DFT-HSE06 predicts that vacancy-ordered double perovskite potassium hexabromopalladate(IV) has a theoretical energy gap of 1.31 eV.
DFT-HSE06 gives Ac2ZnO4 [I4/mmm] a theoretical energy gap of 2.35 eV.
DFT-HSE06 predicts that RbHSO3 [R3m] has a theoretical energy gap of 7.66 eV.
GW (G0W0@r2SCAN) predicts that Na3AsS4 [Pmn21] (start: r²SCAN) has a theoretical energy gap of 4.59 eV.
HSE06+D3 gives KGeF3 [P21/m] a theoretical energy gap of 4.84 eV.
DFT-HSE06 predicts that Li4TeO5 [P-1] has a theoretical energy gap of 4.90 eV.
HSE06+D3 gives α-manganese monosulfide a theoretical energy gap of 2.75 eV.
DFT-r2SCAN predicts that TaGa3 [I4/mmm] has a theoretical energy gap of 0.00 eV.